{"compound": "Sc₂ZrPdPt₂", "space_group": "C2/c", "method": "DFT (PBEsol)", "remark": "doubtful: the cell and its end members may not have kept one structure", "mixing enthalpy with respect to Immm Sc₂ZrPt₃ and Immm Sc₂ZrPd₃ [meV/atom]": 0.673}